Relaxed structures from a DFT study of a Ga vacancy near the interface of SiO2 on the polar faces of GaN

They can include metastable forms and reference structures, such as a clean host or a free molecule. Learned potentials proposed many of the starting structures, and made any amorphous part.

A periodic cell (Ga78H6N75O73Si33, net moment 1 μB), relaxed in r2SCAN:
265
Lattice="11.4786 0 0 -0.4415 11.4701 0 0.483 -0.349 25.1699" pbc="T T T"
N 2.008 8.754 0.278
N 8.464 7.218 0.511
N 4.677 11.405 0.473
N 9.376 4.2 0.702
N 3.229 5.737 0.733
N 0.106 6.488 0.708
N 1.892 0.455 0.818
N 6.238 4.889 0.76
N 5.443 8.006 0.766
N 10.703 9.575 0.836
N 7.728 10.367 0.839
N 10.316 1.202 0.914
N 7.212 1.944 0.905
N 1.015 3.476 0.853
N 4.107 2.727 0.973
Ga 8.003 5.457 1.264
Ga 1.887 7.034 1.26
Ga 10.237 7.741 1.251
Ga 7.152 8.563 1.342
Ga 1.027 10.103 1.316
Ga 6.798 0.123 1.401
Ga 3.695 0.894 1.366
Ga 8.987 2.454 1.445
Ga 2.77 4.009 1.441
Ga 11.119 4.746 1.357
Ga 5.008 6.261 1.389
Ga 0.569 1.709 1.494
Ga 5.882 3.197 1.526
Ga 9.451 10.903 1.501
N 1.906 7.047 3.244
N 10.265 7.778 3.248
N 3.685 0.891 3.336
N 11.155 4.725 3.319
N 8.067 5.5 3.264
N 4.999 6.246 3.342
N 7.219 8.543 3.306
N 1.036 10.072 3.273
N 6.771 0.127 3.354
N 0.598 1.675 3.418
N 8.966 2.445 3.398
N 5.876 3.186 3.444
N 2.773 3.982 3.377
N 9.426 10.852 3.426
N 4.129 9.315 3.589
Ga 0.126 6.521 3.905
Ga 8.525 7.261 3.946
Ga 10.746 9.541 3.947
Ga 1.921 0.376 3.978
Ga 10.301 1.175 4.03
Ga 7.208 1.911 4.018
Ga 4.09 2.69 4.008
Ga 1.007 3.476 3.999
Ga 9.383 4.249 3.969
Ga 6.327 4.99 3.989
Ga 3.23 5.775 3.958
Ga 5.48 8.006 3.965
Ga 2.318 8.799 3.953
Ga 7.649 10.314 3.992
Ga 4.577 11.137 4.005
N 1.904 0.377 5.929
N 1.005 3.459 5.933
N 9.382 4.244 5.922
N 6.317 4.994 5.941
N 3.237 5.761 5.907
N 0.138 6.518 5.881
N 8.521 7.272 5.914
N 5.452 8.034 5.943
N 2.349 8.823 5.92
N 10.758 9.556 5.904
N 7.646 10.322 5.946
N 10.297 1.162 5.978
N 7.187 1.913 5.956
N 4.085 2.692 5.96
N 4.561 11.105 5.965
Ga 8.952 2.452 6.548
Ga 11.157 4.729 6.539
Ga 1.913 7.028 6.522
Ga 10.284 7.787 6.545
Ga 6.777 0.131 6.596
Ga 3.655 0.898 6.578
Ga 0.603 1.671 6.576
Ga 5.869 3.211 6.567
Ga 2.757 3.993 6.564
Ga 8.064 5.506 6.603
Ga 4.995 6.258 6.593
Ga 7.211 8.543 6.596
Ga 4.127 9.306 6.579
Ga 1.019 10.081 6.594
Ga 9.427 10.818 6.557
N 1.937 7.038 8.448
N 6.776 0.132 8.548
N 3.648 0.897 8.525
N 0.615 1.663 8.534
N 8.931 2.447 8.476
N 5.852 3.219 8.514
N 2.725 4.004 8.506
N 11.15 4.709 8.484
N 10.273 7.792 8.5
N 9.445 10.805 8.508
N 8.042 5.501 8.569
N 4.997 6.262 8.555
N 7.211 8.551 8.559
N 4.136 9.308 8.557
N 1.024 10.087 8.569
Ga 10.277 1.167 9.03
Ga 0.167 6.514 9.014
Ga 7.174 1.943 9.147
Ga 4.057 2.724 9.076
Ga 9.382 4.213 9.142
Ga 4.553 11.124 9.138
Ga 1.914 0.392 9.245
Ga 0.984 3.454 9.197
Ga 3.221 5.764 9.192
Ga 8.524 7.275 9.213
Ga 5.469 8.02 9.218
Ga 2.345 8.789 9.154
Ga 10.754 9.535 9.221
Ga 7.686 10.334 9.188
Ga 6.273 4.975 9.252
N 10.239 1.178 10.908
N 0.23 6.515 10.879
N 3.991 2.755 10.958
N 7.131 1.95 11.094
N 9.363 4.198 11.081
N 3.23 5.76 11.114
N 2.381 8.792 11.104
N 7.748 10.36 11.135
N 4.54 11.145 11.119
N 0.906 3.425 11.221
N 8.517 7.262 11.19
N 5.491 8.044 11.24
N 1.933 0.402 11.3
N 6.22 4.949 11.264
N 10.795 9.48 11.258
Ga 4.136 9.335 11.497
Ga 11.111 4.837 11.619
Ga 6.804 0.154 11.713
Ga 0.439 1.569 11.718
Ga 8.927 2.409 11.681
Ga 5.724 3.114 11.735
Ga 10.356 7.588 11.686
Ga 9.544 10.901 11.698
Ga 3.754 1.043 11.753
Ga 2.724 3.994 11.804
Ga 8.021 5.442 11.777
Ga 1.899 6.993 11.8
Ga 7.276 8.609 11.9
Ga 1.099 10.027 11.922
Ga 4.918 6.261 11.97
O 10.632 6.037 13.07
O 10.954 0.315 13.205
O 4.885 2.029 13.208
H 2.736 3.934 13.327
H 1.681 6.923 13.307
O 8.928 1.976 13.443
O 6.637 -0.179 13.451
O 8.177 5.299 13.567
O 7.401 8.923 13.696
O 1.447 9.754 13.668
O 4.795 6.368 13.794
Si 9.814 0.915 14.269
Si 9.598 5.574 14.252
Si 7.064 10.342 14.414
Si 4.955 2.417 14.809
O 8.486 11.109 14.762
O 6.05 3.634 14.866
O 3.157 8.076 14.911
Si 2.375 9.491 14.943
O 3.534 10.643 14.944
O 10.127 4.239 14.968
Si 3.921 6.665 15.121
O 3.5 2.899 15.32
O 2.805 5.478 15.317
O 9.613 6.824 15.281
O 10.568 1.669 15.484
O 5.432 1.194 15.739
O 0.969 3.491 15.67
O 6.083 10.224 15.714
Si 10.882 3.198 15.94
Si 2.482 4.009 15.918
O 7.35 5.841 16.025
Si 4.724 11.075 15.967
Si 6.764 4.312 16.159
O 1.52 9.568 16.299
Si 8.498 6.945 16.434
O 4.768 6.778 16.539
O 8.159 8.522 16.643
O 7.895 3.296 16.699
O 10.464 9.882 16.817
O 5.605 4.432 17.294
O 10.341 3.352 17.477
O 2.62 4.083 17.503
Si 0.451 9.595 17.482
Si 8.991 9.657 17.466
O 4.2 10.809 17.472
O 8.077 10.979 17.662
Si 5.244 5.921 17.855
O 9.09 6.473 17.863
Si 8.807 3.204 18.046
O 0.455 8.163 18.261
O 0.859 10.802 18.503
O 6.574 6.42 18.685
O 8.56 1.818 18.822
Si 2.708 4.856 18.899
O 4.029 5.803 18.909
Si 4.849 -0.167 19
Si 7.982 0.319 18.977
O 9.354 9.204 18.986
O 6.39 0.291 19.121
O 8.338 4.362 19.088
O 1.406 5.788 19.14
Si 8.11 5.97 19.058
O 3.956 1.164 19.264
Si 0.939 7.286 19.539
Si 1.155 -0.144 20.038
O 2.837 3.656 19.953
O 4.006 10.047 19.973
O 2.244 8.028 20.14
O 1.621 1.386 20.29
Si 3.093 2.102 20.28
Si 9.401 10.103 20.343
O 8.108 11.067 20.321
O 8.57 6.629 20.448
O 10.655 11.113 20.468
O 11.203 7.128 20.622
Si 2.835 9.349 20.859
O 1.638 10.424 21.001
Si 9.745 7.361 21.292
O 9.465 8.952 21.46
O 3.945 2.221 21.645
O 5.365 0.09 22.274
O 3.188 8.868 22.381
Si 4.829 1.512 22.78
O 9.626 6.746 22.81
O 0.972 7.677 23.405
O 4.9 4.511 23.492
O 11.054 4.582 23.531
O 5.704 8.994 23.459
O 9.759 2.232 23.627
O 6.031 2.276 23.565
O 8.352 4.435 23.64
O 2.319 5.122 23.564
Si 2.173 8.709 23.642
O 7.854 -0.228 23.745
O 1.113 1.228 23.744
O 6.934 6.604 23.684
Ga 5.663 10.745 23.688
O 8.334 8.646 23.818
O 1.63 10.24 23.773
O 9.954 10.647 23.845
O 3.692 1.055 23.914
Ga 0.722 5.916 23.912
O 4.259 6.965 23.871
Si 8.498 7.055 23.942
Si 9.776 3.775 24.047
Ga 6.582 4.056 23.975
Ga 10.849 0.905 24.106
Si 3.775 5.431 24.102
Si 2.311 0.298 24.222
Si 5.708 7.625 24.218
Si 8.473 10.171 24.236
H 7.669 1.565 25.048
H 1.507 3.072 24.999
H 11.122 9.352 24.989
H 4.674 2.394 25.126

A periodic cell (Ga78H6N75O73Si33, charge +4, net moment 1 μB), relaxed in r2SCAN:
265
Lattice="11.4786 0 0 -0.4415 11.4701 0 0.483 -0.349 25.1699" pbc="T T T"
N 8.569 7.22 0.465
N 9.437 4.129 0.645
N 5.549 7.988 0.617
N 6.324 4.865 0.703
N 3.312 5.761 0.728
N 0.194 6.465 0.69
N 2.039 0.432 0.849
N 1.116 3.462 0.814
N 10.455 1.165 0.854
N 7.211 1.802 0.891
N 4.205 2.671 0.921
N 10.968 9.548 0.856
N 7.805 10.388 0.85
Ga 8.097 5.432 1.215
Ga 11.158 4.68 1.339
Ga 5.129 6.276 1.332
Ga 10.339 7.746 1.261
Ga 7.234 8.556 1.293
N 4.478 10.841 1.287
Ga 9.04 2.36 1.379
Ga 2.888 3.954 1.42
Ga 6.779 0.002 1.529
Ga 3.778 0.908 1.518
Ga 0.684 1.687 1.47
Ga 5.979 3.175 1.501
Ga 1.869 6.719 1.495
Ga 1.228 10.166 1.511
Ga 9.589 10.874 1.476
N 3.761 9.87 1.872
N 8.146 5.524 3.217
N 10.329 7.804 3.247
N 9.041 2.456 3.341
N 11.228 4.752 3.297
N 5.069 6.313 3.286
N 1.964 7.075 3.333
N 7.276 8.585 3.256
N 4.127 9.476 3.271
N 0.672 1.71 3.397
N 5.954 3.232 3.42
N 2.853 4.031 3.352
N 1.094 10.115 3.405
N 9.51 10.871 3.402
N 6.861 0.169 3.454
N 3.73 0.986 3.457
Ga 9.445 4.257 3.942
Ga 8.569 7.288 3.924
Ga 5.505 8.11 3.868
Ga 10.371 1.202 4.018
Ga 7.295 1.962 4.033
Ga 4.179 2.764 4.048
Ga 1.08 3.506 3.995
Ga 6.405 5.043 3.959
Ga 3.338 5.8 3.985
Ga 0.146 6.541 3.963
Ga 2.415 8.862 4.014
Ga 10.795 9.565 3.99
Ga 7.739 10.345 4.006
Ga 1.977 0.45 4.061
Ga 4.644 11.214 4.069
N 1.07 3.508 5.935
N 9.445 4.279 5.905
N 6.383 5.056 5.916
N 3.305 5.819 5.918
N 0.194 6.564 5.913
N 8.572 7.313 5.896
N 5.494 8.114 5.858
N 2.424 8.868 5.948
N 10.81 9.597 5.936
N 1.956 0.438 5.989
N 10.362 1.208 5.972
N 7.26 1.978 5.968
N 4.163 2.763 5.987
N 7.723 10.364 5.954
N 4.623 11.159 5.997
Ga 11.207 4.769 6.543
Ga 1.973 7.077 6.542
Ga 6.855 0.187 6.593
Ga 3.723 0.964 6.588
Ga 0.648 1.728 6.606
Ga 9.023 2.494 6.569
Ga 5.949 3.278 6.581
Ga 2.824 4.046 6.561
Ga 8.131 5.546 6.596
Ga 5.076 6.334 6.56
Ga 10.322 7.832 6.558
Ga 7.26 8.59 6.573
Ga 4.203 9.364 6.586
Ga 1.074 10.128 6.6
Ga 9.488 10.874 6.583
N 6.851 0.19 8.541
N 3.711 0.964 8.528
N 9.004 2.49 8.508
N 5.927 3.283 8.531
N 2.794 4.071 8.498
N 11.197 4.775 8.497
N 5.071 6.33 8.538
N 1.989 7.101 8.496
N 10.321 7.843 8.511
N 7.267 8.598 8.547
N 9.502 10.87 8.534
N 0.667 1.733 8.579
N 8.108 5.543 8.577
N 4.215 9.369 8.55
N 1.077 10.145 8.574
Ga 0.194 6.572 9.015
Ga 10.33 1.214 9.095
Ga 4.128 2.786 9.063
Ga 3.315 5.811 9.142
Ga 2.433 8.894 9.107
Ga 4.63 11.195 9.115
Ga 1.984 0.445 9.214
Ga 7.239 1.989 9.164
Ga 1.054 3.548 9.17
Ga 9.437 4.253 9.175
Ga 8.571 7.323 9.214
Ga 5.534 8.082 9.223
Ga 10.798 9.591 9.221
Ga 7.737 10.383 9.199
Ga 6.338 5.039 9.256
N 4.04 2.835 10.941
N 0.264 6.584 10.933
N 10.334 1.22 11.008
N 7.185 1.994 11.116
N 9.422 4.228 11.126
N 3.297 5.835 11.123
N 2.472 8.916 11.104
N 7.787 10.404 11.145
N 4.593 11.235 11.065
N 0.997 3.553 11.192
N 8.572 7.299 11.197
N 5.54 8.105 11.248
N 10.835 9.52 11.222
N 1.995 0.452 11.335
N 6.25 5.026 11.303
Ga 1.988 7.123 11.395
Ga 0.579 1.719 11.535
Ga 4.255 9.456 11.539
Ga 3.822 1.108 11.722
Ga 5.78 3.168 11.719
Ga 11.151 4.886 11.679
Ga 10.377 7.673 11.722
Ga 6.85 0.197 11.756
Ga 8.975 2.432 11.759
Ga 2.801 4.054 11.806
Ga 8.072 5.488 11.795
Ga 9.564 10.911 11.762
Ga 7.333 8.652 11.909
Ga 1.091 10.084 11.895
Ga 4.97 6.366 11.989
O 4.901 2.023 13.158
O 10.718 6.056 13.153
H 2.851 4.041 13.329
O 10.693 -0.057 13.401
O 8.785 1.797 13.447
O 5.989 10.961 13.36
O 8.22 5.319 13.579
O 1.341 9.369 13.575
O 7.439 8.81 13.726
O 4.475 6.68 13.793
Si 9.625 0.742 14.349
Si 9.637 5.54 14.293
Si 6.912 10.172 14.438
Si 4.916 2.348 14.766
O 3.421 10.412 14.819
O 5.962 3.599 14.89
O 10.127 4.149 14.936
Si 2.116 9.489 14.946
O 8.154 11.098 14.948
Si 3.817 6.509 15.233
O 3.443 2.744 15.311
O 2.755 5.295 15.368
O 9.607 6.727 15.391
O 2.644 7.848 15.395
O 10.426 1.556 15.502
O 5.401 1.042 15.56
O 0.907 3.308 15.706
O 5.859 9.992 15.685
Si 10.794 3.069 15.942
Si 4.586 10.968 15.862
Si 2.414 3.802 15.974
O 7.283 5.74 16.057
H 2.037 7.585 16.112
Si 6.697 4.218 16.207
O 1.254 9.793 16.236
Si 8.425 6.845 16.479
O 4.675 6.674 16.601
O 7.803 3.172 16.726
O 8.007 8.408 16.653
O 10.215 9.911 16.745
O 5.52 4.33 17.328
O 3.934 10.921 17.331
Si 0.178 9.633 17.43
Si 8.774 9.609 17.434
O 10.255 3.263 17.478
O 2.568 3.905 17.556
O 7.799 10.868 17.672
Si 5.152 5.79 17.936
O 8.984 6.405 17.931
O 0.296 8.092 17.986
Si 8.734 3.09 18.067
O 0.57 10.734 18.553
Si 4.619 -0.017 18.843
O 8.504 1.696 18.85
O 6.467 6.297 18.763
Si 2.553 4.764 18.913
O 3.9 5.684 18.944
O 9.239 9.207 18.949
Si 7.76 0.27 18.953
O 6.172 0.385 18.977
O 1.261 5.755 18.97
O 8.252 4.246 19.106
Si 8.017 5.85 19.108
O 3.75 1.3 19.203
Si 0.772 7.261 19.317
O 2.092 8.053 19.812
O 3.756 10.18 19.761
Si 0.9 -0.196 20.091
O 2.576 3.649 20.07
O 1.427 1.308 20.332
Si 2.868 2.081 20.332
Si 9.183 10.063 20.324
O 7.782 10.921 20.333
O 8.49 6.497 20.503
O 11.09 7.199 20.464
O 10.386 11.123 20.524
Si 2.64 9.356 20.57
O 1.392 10.296 20.991
Si 9.666 7.331 21.231
O 9.243 8.894 21.419
O 3.691 2.075 21.734
O 5.621 0.321 21.773
O 3.315 8.832 21.941
Ga 6.151 10.585 22.581
Si 4.857 1.448 22.657
O 9.708 6.801 22.792
O 5.667 8.993 23.203
Si 2.756 8.341 23.345
O 1.388 7.534 23.371
O 5.874 2.417 23.452
O 8.433 4.227 23.545
O 11.105 4.617 23.496
O 5.106 4.963 23.481
O 7.027 6.634 23.541
O 1.409 0.458 23.581
O 10.141 2.156 23.557
O 2.418 4.985 23.582
O 7.874 -0.279 23.656
O 4.067 0.584 23.841
O 8.264 8.672 23.84
Ga 6.647 4.08 23.91
Ga 0.835 5.862 23.881
Si 8.577 7.095 23.912
O 4.022 7.251 23.92
O 10.007 10.562 23.864
Si 9.896 3.685 23.979
Ga 11.144 0.756 24.052
Si 3.795 5.514 24.125
Si 5.841 7.692 24.101
Si 2.7 -0.145 24.281
O 2.538 9.664 24.308
Si 8.52 10.183 24.273
H 7.645 1.405 25.037
H 1.631 3.11 24.959
H 11.438 9.314 25.006
H 4.79 2.286 25.071

A periodic cell (Ga78H6N75O73Si33, charge +2, net moment 1 μB), relaxed in r2SCAN:
265
Lattice="11.4786 0 0 -0.4415 11.4701 0 0.483 -0.349 25.1699" pbc="T T T"
N 8.544 7.203 0.466
N 9.411 4.109 0.649
N 5.527 7.954 0.639
N 6.3 4.839 0.716
N 3.287 5.734 0.736
N 0.172 6.447 0.687
N 1.089 3.436 0.814
N 2.016 0.408 0.854
N 10.427 1.144 0.861
N 7.183 1.776 0.903
N 4.178 2.644 0.932
N 10.943 9.527 0.86
N 7.779 10.362 0.859
Ga 8.072 5.414 1.228
Ga 11.134 4.659 1.343
Ga 10.315 7.724 1.271
Ga 7.21 8.53 1.314
N 4.45 10.813 1.289
Ga 9.012 2.338 1.392
Ga 2.859 3.926 1.432
Ga 5.102 6.246 1.355
Ga 3.752 0.88 1.538
Ga 0.659 1.662 1.482
Ga 5.95 3.148 1.518
Ga 1.843 6.695 1.507
Ga 1.203 10.143 1.524
Ga 9.563 10.851 1.49
Ga 6.307 11.444 1.546
N 3.731 9.844 1.885
N 8.112 5.499 3.221
N 10.297 7.777 3.248
N 9.007 2.429 3.347
N 11.197 4.725 3.293
N 5.036 6.284 3.298
N 1.933 7.047 3.339
N 7.242 8.558 3.268
N 4.092 9.452 3.274
N 0.642 1.68 3.402
N 5.918 3.204 3.43
N 2.821 4.001 3.355
N 1.062 10.087 3.409
N 9.478 10.842 3.409
N 6.825 0.139 3.464
N 3.698 0.955 3.468
Ga 8.538 7.262 3.942
Ga 5.471 8.081 3.896
Ga 10.339 1.174 4.033
Ga 7.258 1.933 4.049
Ga 1.048 3.478 4.009
Ga 9.415 4.232 3.953
Ga 6.371 5.014 3.98
Ga 3.304 5.766 4.005
Ga 0.112 6.511 3.977
Ga 2.382 8.836 4.034
Ga 10.766 9.537 4.009
Ga 7.705 10.318 4.027
Ga 1.945 0.418 4.084
Ga 4.141 2.734 4.074
Ga 4.609 11.184 4.097
N 1.033 3.475 5.933
N 9.408 4.253 5.901
N 6.341 5.025 5.923
N 3.267 5.778 5.922
N 0.153 6.528 5.911
N 8.535 7.287 5.9
N 5.449 8.083 5.873
N 10.779 9.563 5.942
N 1.92 0.399 6
N 10.324 1.175 5.973
N 7.214 1.944 5.973
N 4.116 2.728 6.001
N 2.386 8.837 5.953
N 7.682 10.334 5.964
N 4.581 11.121 6.014
Ga 6.809 0.153 6.622
Ga 3.68 0.928 6.629
Ga 0.616 1.696 6.624
Ga 8.981 2.468 6.571
Ga 5.902 3.247 6.601
Ga 2.776 4.014 6.605
Ga 11.175 4.732 6.567
Ga 8.091 5.518 6.61
Ga 5.028 6.299 6.594
Ga 1.937 7.043 6.558
Ga 10.289 7.799 6.584
Ga 7.217 8.557 6.596
Ga 4.154 9.327 6.631
Ga 1.041 10.091 6.645
Ga 9.453 10.836 6.598
N 8.952 2.468 8.49
N 5.872 3.248 8.534
N 2.734 4.03 8.527
N 11.163 4.725 8.5
N 5.016 6.292 8.548
N 1.949 7.057 8.47
N 10.284 7.807 8.52
N 9.463 10.828 8.532
N 6.797 0.154 8.562
N 3.664 0.921 8.557
N 0.627 1.688 8.566
N 8.06 5.518 8.569
N 7.219 8.566 8.554
N 4.154 9.326 8.583
N 1.04 10.102 8.602
Ga 0.179 6.53 9.047
Ga 10.29 1.189 9.07
Ga 4.072 2.752 9.098
Ga 7.192 1.965 9.169
Ga 0.996 3.478 9.24
Ga 9.396 4.232 9.172
Ga 3.243 5.789 9.214
Ga 8.533 7.292 9.232
Ga 2.363 8.805 9.194
Ga 7.7 10.35 9.208
Ga 4.572 11.147 9.165
Ga 1.927 0.413 9.282
Ga 6.288 5.006 9.273
Ga 5.485 8.04 9.253
Ga 10.765 9.552 9.255
N 10.246 1.2 10.941
N 0.238 6.535 10.908
N 3.992 2.784 10.968
N 7.138 1.973 11.108
N 9.37 4.219 11.107
N 3.244 5.786 11.126
N 2.396 8.813 11.137
N 7.754 10.378 11.15
N 4.546 11.171 11.13
N 8.524 7.281 11.199
N 1.939 0.421 11.331
N 0.913 3.45 11.254
N 6.224 4.981 11.279
N 5.498 8.065 11.262
N 10.795 9.498 11.269
Ga 4.151 9.366 11.534
Ga 6.812 0.176 11.729
Ga 8.93 2.43 11.714
Ga 5.73 3.142 11.739
Ga 11.117 4.862 11.658
Ga 10.361 7.608 11.716
Ga 9.547 10.918 11.727
Ga 3.764 1.07 11.769
Ga 0.445 1.591 11.75
Ga 2.736 4.023 11.828
Ga 8.026 5.466 11.801
Ga 1.912 7.011 11.829
Ga 7.285 8.625 11.918
Ga 1.095 10.041 11.94
Ga 4.918 6.287 12.009
O 10.623 6.068 13.1
O 10.927 0.313 13.24
O 4.882 2.061 13.195
H 1.701 6.902 13.334
H 2.762 3.983 13.351
O 6.16 11.253 13.448
O 8.89 1.965 13.465
O 8.166 5.332 13.591
O 7.405 8.911 13.715
O 1.363 9.692 13.682
O 4.734 6.411 13.829
Si 9.779 0.911 14.298
Si 9.589 5.588 14.279
Si 7.037 10.325 14.426
Si 4.937 2.45 14.792
O 3.506 10.633 14.833
O 8.443 11.11 14.794
O 6.013 3.677 14.872
Si 2.325 9.498 14.941
O 10.115 4.236 14.966
O 3.074 8.07 15.012
Si 3.872 6.671 15.174
O 3.476 2.883 15.328
O 9.599 6.813 15.338
O 2.787 5.458 15.398
O 10.526 1.667 15.515
O 5.451 1.205 15.661
O 0.944 3.477 15.702
O 6.027 10.21 15.711
Si 4.679 11.102 15.865
Si 10.853 3.197 15.955
Si 2.46 3.977 15.96
O 7.314 5.84 16.062
Si 6.724 4.316 16.185
O 1.488 9.693 16.303
Si 8.459 6.942 16.462
O 4.731 6.782 16.588
O 8.101 8.521 16.646
O 7.845 3.283 16.721
O 10.386 9.927 16.746
O 5.562 4.422 17.32
Si 0.357 9.596 17.415
Si 8.934 9.68 17.421
O 4.058 10.954 17.35
O 10.302 3.366 17.491
O 2.597 3.986 17.557
O 8.017 10.993 17.645
Si 5.182 5.901 17.89
O 9.021 6.493 17.914
Si 8.773 3.2 18.057
O 0.304 8.093 18.063
O 0.717 10.716 18.555
O 6.499 6.396 18.749
Si 4.75 -0.02 18.855
Si 7.898 0.341 18.93
O 8.552 1.809 18.851
Si 2.632 4.823 18.918
O 3.955 5.767 18.939
O 6.307 0.372 18.99
O 9.327 9.25 18.951
O 8.29 4.345 19.109
O 1.315 5.763 19.084
Si 8.041 5.948 19.083
O 3.892 1.297 19.256
Si 0.822 7.277 19.361
O 2.132 8.094 19.85
O 3.893 10.164 19.776
Si 1.026 -0.167 20.061
O 2.723 3.683 20.058
O 1.512 1.36 20.267
Si 2.963 2.111 20.313
Si 9.294 10.111 20.317
O 7.93 11.012 20.312
O 8.514 6.588 20.489
O 11.145 7.213 20.529
O 10.524 11.138 20.529
Si 2.736 9.385 20.572
O 1.546 10.391 21.009
Si 9.702 7.379 21.239
O 9.315 8.951 21.432
O 5.623 0.312 21.796
O 3.708 2.092 21.764
O 3.364 8.828 21.961
Ga 6.114 10.573 22.638
Si 4.854 1.437 22.679
O 9.697 6.814 22.797
Si 2.757 8.329 23.339
O 5.646 8.987 23.266
O 1.392 7.516 23.356
O 5.878 2.388 23.491
O 8.413 4.212 23.549
O 11.08 4.611 23.504
O 5.085 4.93 23.493
O 1.391 0.451 23.595
O 10.13 2.145 23.56
O 2.397 4.966 23.589
O 7.004 6.62 23.551
O 7.862 -0.285 23.675
O 4.053 0.562 23.849
O 8.239 8.662 23.833
Ga 6.631 4.06 23.93
Ga 0.818 5.854 23.878
Si 8.558 7.087 23.911
O 4.012 7.224 23.931
O 9.989 10.546 23.88
Si 9.876 3.672 23.987
Ga 11.125 0.74 24.062
Si 3.775 5.487 24.136
Si 5.817 7.664 24.128
Si 2.682 -0.163 24.287
O 2.518 9.647 24.304
Si 8.502 10.165 24.285
H 7.612 1.38 25.049
H 1.607 3.081 24.961
H 11.411 9.296 25.012
H 4.768 2.257 25.084
